With DFT-PBE, we obtain for β-tin monosulfide (-1% (100) biaxial strain) an E(ε) − E(0) of 1.130 meV per atom and an average in-plane stress (tensile positive) of -0.554 GPa.